DFT results

Q: What does r2SCAN+rVV10 give for antipolar orthorhombic (Pbca) ZrO2 with Gd on 12.5% of the cation sites and compensating vacancies on 3.12% of the O sites (clamped to the polar phase's (001) plane at -2% biaxial strain, in its own lowest orientation, one quasi-random Zr28Gd4O62 cell) (remark: not checked against measurements; 4f levels left out)?
A: The calculated band gap (counting any defect levels) is 4.14 eV.

Task: estimate the DFT (r2SCAN) result for the Y(Al)-La(Al) associate in α-Al2O3 [R-3c] (defect charge of 0).
Answer: Bader charge of O (mean over 2 atoms 3.0 Å from the defect's centre) -1.62 e, Bader charge of O (one atom 3.3 Å from the defect's centre) -1.67 e, Bader charge of O (one atom 3.5 Å from the defect's centre) -1.58 e, Bader charge of O (one atom 3.6 Å from the defect's centre, the lower in value of 2 sorts there) -1.68 e, Bader charge of O (mean over 2 atoms 3.6 Å from the defect's centre, the higher in value of 2 sorts there) -1.61 e and Bader charge of O (one atom 4.1 Å from the defect's centre) -1.62 e

Q: What does r2SCAN on HSE06 geometries give for P on In's site next to P on In's site in zinc-blende InP [F-43m] (charge -1, spin 1/2, about C1 symmetry, nucleus: In with 4 P at 2.55 to 2.57 Å, 3.74 Å from the atom with the most spin) (remark: this charge is never the stable one)?
A: The net spin on the atom (in its Voronoi cell) is 0.023 electrons.

Task: estimate the r2SCAN+rVV10 on r2SCAN geometries result for cleavage fracture on (110) planes in PbSe [Fm-3m] (interlayer spacing 2.18 Å at the cut, mixed Pb/Se termination on both faces) (remark: not checked against measurements).
Answer: relaxed work of separation (both faces together, in the 1×1 cell) 1.036 J/m², rigid work of separation (both faces together, unrelaxed) 1.406 J/m² and peak traction (in rigid separation, estimated at r2SCAN's peak opening) 7.46 GPa

Task: estimate the DFT (PBEsol) result for Nb randomly substituted for Al in Al [Fm-3m] (c = 5.8/100 per lattice site).
Answer: shortest distance from Nb to the nearest Nb 2.84 Å, shortest distance from Nb to the nearest Al 2.73 Å and shortest distance from Al to the nearest Al 2.71 Å

Q: What does DFT (r2SCAN) give for the point defect Nb(W) in WSi2 [I4/mmm] (remark: not checked against measurements; may not be converged with the cell's size)?
A: The solution energy (against bulk Nb and bulk W) is -0.48 eV.

Q: What does r2SCAN+rVV10//rev-vdW-DF2 give for the surface reaction CH3CH2OH(ads) → CH3CH2O(ads) + H(ads) on Cp-covered Ir(111) (1.9 Cp nm⁻²) (1.61 nm² of surface per periodic cell) (remark: the same calculation in rev-vdW-DF2 missed its lab check on clean surfaces' barriers; the layer has a lower arrangement that the search missed)?
A: The activation barrier from the adsorbed reactant is 0.69 eV and the reverse activation barrier from the separately adsorbed products is 0.73 eV.

Task: estimate the DFT (r2SCAN) result for an O atom (bonded to 2 In and 2 Ga; 2.73 Å from the defect) at an O vacancy holding one H (charge +1; as H on metal; the missing O was bonded to 1 In and 2 Ga; nearest metals Ga at 1.6 Å, Ga at 2.8 Å, In at 2.8 Å, In at 2.9 Å and Zn at 3.2 Å) in amorphous In-Ga-Zn-O (In:Ga:Zn = 1:2:1) (remark: not checked against measurements; a learned potential made the glass; without the cell's charged background, about 0.2 eV higher per unit of positive charge; with the core hole its sign may differ).
Answer: initial-state O 1s binding-energy shift (relative to its element's mean in the defect-free film) 0.46 eV and initial-state O 1s binding-energy shift (relative to the same atom without the defect) 0.11 eV